Q: What does r2SCAN give for Ti2Pt2InBi (I-42d)?
A: The volume is 20 Å3/atom.